Computed values

r²SCAN+SOC run on hexagonal Co3CaB2 [P6/mmm, no. 191], La_Ca, on 1 of 6 sublattice sites finished: substitution energy = -0.1 eV
HSE06 run on AgCdInS3 [Cm], (010) surface, 6.1 Å film finished: calculated direct band gap = 2.243 eV
HSE06 run on orthorhombic Pd2Ta [Immm, no. 71], (010) surface, 9.6 Å thick layer finished: calculated band gap E_g = 0.0 eV
HSE06 run on tetragonal Co4MgGe6 [I-42m, no. 121], (001) surface, 4.3 Å thick layer (remark: doubtful: it includes the strain energy of another functional's geometry) finished: E_surf = 1.7 J m⁻²
PBEsol run on BiIn3Ba, (100)-oriented film, roughly 7 angstroms thick finished: E_vac − E_F = 3.6 eV
HSE06 run on tetragonal RuCrNbTa [P4mm, no. 99] finished: calculated band gap E_g = 0.0 eV
r2SCAN run on rhombohedral Li6UO6 (hexalithium uranate) [R-3m, no. 166], (10-11) surface, 15.5 Å thick layer finished: electron affinity χ = 2.6 eV
r2SCAN run on rutile-like cobalt dicyanamide, Se_N (next to 1 C), on 1 of 24 sublattice sites (remark: doubtful) finished: net μ_spin per cell = 5 μ_B, maximum site-projected spin moment = 1.494 μ_B
HSE06 run on orthorhombic Al3ZnCu4 [Pmma, no. 51], neutral V_Cu (site 1 of 2), supercell size: 32 atoms finished: average DOS within approximately ±0.4 eV of the Fermi level = 0.169 states/eV per atom
PBEsol run on monoclinic Ni2CoMgN [P2/m, no. 10], O_N, on 1 of 6 sublattice sites finished: substitution energy = -0.2 eV
MACE-MPA-0 (machine-learned potential) run on RbBa2TaO5 [Immm], (010) surface, 12.9 Å film finished: E_surf = 0.7 J m⁻²
HSE06+SOC run on monoclinic AlCdAgTe3 [Cm, no. 8], Co_Al, on 1 of 6 sublattice sites (remark: doubtful) finished: net μ_spin per cell = 2.042 μ_B